| Crystal | Space group | Case | Method | Remark | Result |
|---|---|---|---|---|---|
| wurtzite AlN | P63mc | Ca on Al's site next to Ge on Al's site, charge -1, spin 1/2, about C1 symmetry, nucleus: N with 3 Al at 1.88 to 1.90 Å and 1 Ge at 2.00 Å, 2.0 Å from the atom with the most spin | PBEsol on HSE06 geometries | this charge is never the stable one | ¹⁴N isotropic hyperfine coupling constant 69.6 MHz; ¹⁴N anisotropic hyperfine constant b (A∥ = a + 2b) 5.40 MHz; CQ(¹⁴N) 1.52 MHz; Voronoi spin population of the atom 0.130 electrons |
| surface reaction Mo(CH₂CHCH₂)₄_ads → Mo(CH₂CHCH₂)₃(CH₂CHCH)_ads + H_ads on Mo(110) with 11.4 × 10¹⁴ cm⁻² of preadsorbed H | - | 1.75 nm² surface supercell | optB88-vdW//rev-vdW-DF2 | the same calculation in rev-vdW-DF2 missed its lab check on clean surfaces' barriers; it binds differently on the clean surface | change in transition-state energy from the clean surface, with both energies relative to the gas 0.59 eV |
| aqueous-phase scission of the Si–Si bond in SiH₃-SiH₃ (a molecular model of silicon) by NH₃ | - | reactants plus 3 explicit H2O, etchant conc. 1 M, direct non-adduct route | LC-ωPBE-D3(BJ)/SMD//B3LYP-D4 | this method missed its lab check | ΔG(INT1) relative to the separated reactants, bond broken with a new group on the center, 25 °C 144.9 kJ/mol; second-intermediate free energy referenced to the free reactants (bond broken, entering group bonded to the centre, 25 °C) 125.6 kJ/mol; Gibbs free energy of TS3 (2 H transfers) relative to the separated reactants at 25 °C 121.7 kJ/mol |
| Σ57 (445)[1-10] symmetric tilt grain boundary in bcc W | - | - | PBEsol + spin-orbit coupling + Landauer transport | the same calculation in r2SCAN missed its lab check | resistance-area product 1.43 fΩ m²; average electron reflection coefficient 53.1 %; G/A (Landauer) 0.3717 ×10¹⁵ S/m² |
| amorphous gallium zinc oxide with an atomic Ga:Zn ratio of 2:1 | - | O atom (bonded to 2 Ga and 1 Zn; 2.81 Å from the defect) at an O vacancy with one H 3.0 Å away (charge -1; as H on metal; the missing O was bonded to 2 Ga and 2 Zn; the metals nearest to the vacant site are Ga at 1.1 Å, Ga at 1.7 Å, Zn at 2.5 Å, Ga at 3.2 Å and Zn at 3.4 Å) | LAK on r²SCAN geometries | such values missed their lab check; a learned potential made the glass; metals trap two of the electrons; includes a lasting rearrangement of the glass | nuclear quadrupole coupling constant C_Q of ¹⁷O 4.78 MHz |
| Si(100)-(2×1) slab with one NH₂ at the same end of every dimer in a row and one H at the opposite end | - | Al atom (bonded to O and 2 C, and to N of the surface) of intact adsorbed AlMe2(OiPr), surface coverage 0.85 nm⁻² | HSE06 ΔSCF on r²SCAN+rVV10 geometries | not checked against measurements | shift in aluminum 2p3/2 binding energy from that of aluminum bonded to O and 2 C in dimethylaluminium isopropoxide vapour -2.71 eV |
| freestanding (011)-oriented nonpolar Pbcn HfO₂ thin film with a thickness of 3 cation layers | - | indexing cell: 4.9 × 5.7 × 5.2 Å, adsorbates: none | HSE06 on r²SCAN+rVV10 geometries | not checked against measurements; it may have no barrier to the lower form; only metastable | specific surface energy (mean of both faces) 1.8 J/m^2; energy with respect to the bulk monoclinic (P21/c) phase 1514.5 meV per cation; absolute electrostatic potential energy difference between the vacuum regions on either side of the slab 0.15 eV |
| amorphous InGaZnO₄ quenched at 3 K/ps | - | Zn atom (bonded to 4 O; 3.88 Å from the defect) at an O vacancy with one H 2.2 Å away (charge -1; as H on metal; the missing O was bonded to 2 Ga and 1 Zn; the metals nearest to the vacant site are Ga at 1.6 Å, Ga at 1.6 Å, Zn at 2.1 Å, Ga at 3.2 Å and Zn at 3.4 Å) | r2SCAN | not checked against measurements; a learned potential made the glass; metals trap two of the electrons, and in HSE06 such forms are almost never as stable as charge +1; without the cell's charged background, about 0.2 eV higher per unit of positive charge; with the core hole its sign may differ | initial-state ΔBE(Zn 1s) vs. the Zn mean in the defect-free film -0.56 eV; change in the atom's initial-state Zn 1s binding energy on introducing the defect -0.19 eV |
| germanium (100)-(2×1) surface with one OH group and one hydrogen atom per dimer and the groups lined up on one side of the row | - | band of the Ge-O stretch of OH bonded to Ge (4 modes per cell) at the reacting site before the step O-H* + SiMe3(NMe2) → O-SiMe3* + HNMe2, 1.3 nm² supercell | r²SCAN+rVV10 | - | ν̃_harm of the band's lowest-wavenumber component 639 cm-1; highest harmonic normal-mode frequency within the band 658 cm-1 |
| adsorbate-free Cu(100) | - | O atom (bonded to C; one of 4 alike) of intact adsorbed Mo(CO)6, surface coverage 0.99 nm⁻² | r²SCAN ΔSCF on r²SCAN+rVV10 geometries | its lab check passed, but had no case like this; at best metastable, as a reacted form is lower | binding energy of the O 1s photoemission line (zero at the Fermi level, calibrated using one measured line) 532.75 eV |
| Ru2Al3 | I4/mmm | Li migration by the vacancy mechanism, on Al's site, paired with a vacancy of Al | r2SCAN | not checked against measurements | vacancy–solute binding energy, positive for attraction -0.06 eV |
| α-cristobalite SiO₂(101) slab with 4.9 single Si–OH groups per square nanometer of surface | - | reaction B-O-H* + ZrCl4 → B-O-ZrCl3* + HCl (next cycle's ligand exchange; following O-H* + BCl3 → O-BCl2* + HCl and then O-BCl2* + H2O → O-BCl(OH)* + HCl and then O-BCl(OH)* + H2O → O-B(OH)2* + HCl; the grafted B is bonded to one O of the surface), 1.63 nm² surface cell | rev-vdW-DF2//r²SCAN+rVV10 | r2SCAN+rVV10 missed its lab check on barriers | energy barrier relative to the adsorbed reactants 0.65 eV; saddle-point energy relative to the reactant asymptote -0.29 eV; reverse energy barrier from the product state before desorption 0.26 eV; largest energy rise from any state to any later state along the reaction coordinate, including product desorption 0.94 eV |
| water attack facilitated by H₃PO₄(aq) on the SiN_x model cluster SiF₃-NHSiF₃ with rupture of the Si–N bond | - | with 3 extra explicit water molecules and 1 M etchant, via an associative route | LC-ωPBE-D3(BJ)/SMD//B3LYP-D4 | this method missed its lab check; the change with temperature is unreliable; ωB97M-V's Si-N barriers are far below those from measured etch rates | base-10 logarithm of the per-bond Eyring rate in s⁻¹ at 80 °C and an etchant concentration of 1 mol L⁻¹ 6.3; base-10 logarithm of the per-bond Eyring rate in s⁻¹ at 160 °C and an etchant concentration of 1 mol L⁻¹ 5.9 |
| rhombohedral LaAlO3 | R-3c | N on O's site next to N on O's site, charge 0, C1 symmetry, local vibrational mode: the only one found about its light atoms | r2SCAN | its lab check passed, but had no case like this | harmonic wavenumber shift Δν for double ¹⁵N-for-¹⁴N substitution of the defect's two nitrogen atoms -6.5 cm-1 |
| F-43m GaP host with cadmium incorporated at 3.12% of the gallium lattice positions (7.7×10²⁰ cm⁻³) | - | neutral dopants in a periodic supercell, undoped r2SCAN lattice parameters, without SOC | HSE06 on r²SCAN geometries | this method missed its lab check | computed bandgap shift upon doping, measured between the host-like band edges -0.086 eV |
| cubic BAs | - | substitutional yttrium on the boron site, charge state +2, Y relaxed off-center | r2SCAN | rough, as its electronic state depends on the k-points; sensitive to a small gap between the defect's levels | smallest eigenvalue of the on-site force-constant matrix of Y 7.0 eV/Å²; on-site force constant of Y along the intermediate principal axis 20.7 eV/Å²; on-site IFC of Y (stiffest axis) 22.1 eV/Å² |
| a Si vacancy near the interface of SiO2 on 4H-SiC(11-20) | - | 3.8 Å into the 4H-SiC from interface 1, at a site bonded to 4 C | HSE06 | one site in one model; the defect moves or rebonds away from this site | total spin moment in charge state +2 0.00 μB; d_min(C–C) across the vacancy, q = +2 1.51 Å |
| (111)-stacked superlattice of perovskite-structured BaTiO₃ and CaTiO₃ | - | 2:2 layering, zero stress, R3, pc axes labelled a ≤ b ≤ c | LDA | the same calculation in PBEsol on the r2SCAN+rVV10 structure missed its lab check | electronic dielectric constant along a 6.20; electronic dielectric constant ε∞ along b 6.20; ε∞ (E ∥ c) 6.20 |
| adsorbate-free Ir(111) | - | band of the antisymmetric Si-F stretch of F bonded to Si (the higher in wavenumber of 2 such; one mode per cell) at the reacting site before the step F* + SiF3* → SiF4 (earlier: SiF4 dissociates at its bond to F), 1.0 nm² supercell | r²SCAN+rVV10 | such values missed their lab check in r2SCAN+rVV10 | harmonic frequency 936 cm-1 |
| OsAl | Pm3̄m | W impurity, Δμi ≤ 0 and vacancy E_f ≥ 0 as the only bounds on the rich limits, no limits from other compounds | RPBE on r²SCAN geometries | the same calculation in r2SCAN missed its lab check; may not be converged with the cell's size; this route is in doubt | equilibrium activation energy Q for diffusion via Os vacancies in the Os-rich limit, measured from its lowest-energy site 5.33 eV; activation energy for Os-vacancy-mediated diffusion at equilibrium under Al-rich conditions, referenced to the most stable site 3.15 eV |
| the gas-phase oxidative addition Rh(C2H4)Cp + HBr → RhH(C2H4)CpBr | - | - | CCSD(T)//ωB97X-D3(BJ) | the same calculation in ωB97M-V missed its lab check on transition metals' reaction enthalpies | enthalpy change from reactants to products at 298 K -163.2 kJ/mol |
| clean (111) surface of Cu₂O | - | Cl atom (bonded to Cu of the surface) of reacted SiCl4 (split into Cl3Si (on Cu and O) and Cl (on Cu)), surface coverage 0.81 nm⁻² | r²SCAN+rVV10 | another termination may be more stable; the surface is metastable, as it has a lower form; includes a rearrangement of the slab; other products may be lower | Cl–Cu(surf) bond length 2.10 Å; height above the topmost non-hydrogen atom of the adsorbate-free surface 1.3 Å |
| the aqueous cleavage of the Ge-Ge bond of Ge(SiH3)2(OH)-GeH3 (a cluster model of SiGe) by HF2⁻ | - | 3 further explicit waters, etchant at 1 mol/L, direct path with no adduct | ωB97M-V/SMD//B3LYP-D4 | this method missed its lab check; ωB97M-V's barriers for Ge and SiGe are far above those from measured etch rates | base-10 logarithm of the per-bond Eyring rate in s⁻¹ at 25 °C and an etchant concentration of 1 mol L⁻¹ -9.2; log k2 (Eyring, per bond, k2 in M⁻¹ s⁻¹, 25 °C, infinite dilution) -9.2 |
| NbB₂ | P6/mmm | Cl bound to the Nb vacancy | PBEsol on rescaled r²SCAN geometries | not checked against measurements; the real crystal is probably full of vacancies, unlike this ideal one; the small cell strains the interstitial, raising its energy | log₁₀(N_vac/N_host) for a trapped Cl fraction of 0.5 at T = 100 °C -75.8; log₁₀(N_vac/N_host) for a trapped Cl fraction of 0.5 at T = 400 °C -42.6; log₁₀(N_vac/N_host) for a trapped Cl fraction of 0.5 at T = 800 °C -27.2 |